First-principles data

Within WC, YGaO3 in R3c, no. 161 is found to have a directionally averaged hole effective mass (harmonic mean) of 2.423 m_e.
InGaAl2P3As in Cm, no. 8 was studied in PW91, where its directionally averaged hole effective mass (harmonic mean) equals 0.206 m_e and its excess enthalpy over a mechanical mixture of Cm Ga2Al2P3As and Cm In2Al2P3As equals 3.203 meV per atom.